Simulation summary

| Formula | Space group | System | Theory | Remark | Energy of substitution [eV] |
|---|---|---|---|---|---|
| metallic silver (Ag) | Fm-3m, cubic | point defect W_Ag, sublattice concentration 1/27 | DFT-HSE06 | doubtful | 4.48 |
| W4MoGe5Si5 | P1 | As substituting for Ge (next to 2 Ge, 3 Si and 5 W), 1 in 10 | DFT-PBEsol | - | 0.35 |
| cuprite (dicopper oxide) | - | point defect Pt_Cu, sublattice concentration 1/16 | DFT-r2SCAN | - | 0.86 |
| Zn3SSeTe | Pm | Bi substituting for Te (site 1 of 2), 1 in 4 | TM | doubtful: it includes the strain energy of another functional's geometry | 1.97 |
| CGa2Mo2 | P6_3/mmc, hexagonal | point defect Ge_Ga, sublattice concentration 1/16 | DFT-HSE06 | - | 0.04 |
| Cu4Hf3Si4 | C2/m, monoclinic | point defect In_Si (3-fold site), sublattice concentration 1/12 | DFT-r2SCAN | - | 1.61 |
| yuanjiangite (AuSn) | - | point defect Li_Au, sublattice concentration 1/16 | r2SCAN+rVV10 | - | -0.46 |
| B-type Sc2O3 | C2/m | Au substituting for Sc (site 2 of 3), 1 in 12 | r2SCAN+D3(BJ) | - | 9.92 |